Calculated properties

Crystal & Symmetry & Case & Functional & Work function [eV] \\
\hline
ScCo$_{3}$C(111) & Pm-3m & - & r2SCAN+rVV10 & 4.3 \\
NaTl-type NaIn(111) & - & - & DFT-r2SCAN & 2.6 \\
YZrBi(001) & I4/mmm & - & DFT-PBEsol & 2.6 \\
La$_{4}$Te$_{3}$S(01-15) & R-3m & - & DFT-r2SCAN & 2.8 \\
UPtZn(112) & Pnma & - & DFT-r2SCAN & 3.5 \\
Bi$_{2}$In$_{2}$Se$_{5}$(0001) & P-3m1 & - & r2SCAN+rVV10 & 4.8 \\
ZrTi$_{3}$N$_{4}$(201) & Cmmm & - & DFT-PBEsol & 2.7 \\
Li3Ag3Sn & P63/m & (21-30) surface & r2SCAN+rVV10 & 3.4 \\
LiSn$_{3}$Se$_{4}$(105) & I4/mmm & - & RPBE & 4.6 \\
NiAs-type cobalt monoarsenide(10-12) & - & - & r2SCAN+rVV10 & 5.2 \\
Ca$_{6}$Pd$_{5}$(001) & I4/mmm & - & DFT-r2SCAN & 3.0 \\
rubidium molybdenum telluride (RbMo3Te3) & P63/m & (11-20)-oriented surface & r2SCAN+rVV10 & 3.8 \\